Task: estimate the DFT (PBEsol) result for EuSiCO in P3m1, No. 156.
Answer: net spin moment 1.5 Bohr magnetons per atom

Task: estimate the DFT (r2SCAN) result for zinc-blende CdS in F-43m, No. 216 (uniaxially strained by -1% along [001]).
Answer: E_strain 0.230 meV/atom and longitudinal stress in uniaxial tension (+) or compression (−) -0.252 GPa

Task: estimate the GFN1-xTB (tight binding) result for a 2D form of ordered Mo0.75W0.25S2 (under an in-plane biaxial strain of +3.2%).
Answer: calculated VBM–CBM gap 0.9 eV

Q: What does r²SCAN+rVV10 give for ScPbPI2 in P-6m2?
A: The enthalpy of formation is -0.7 eV/atom.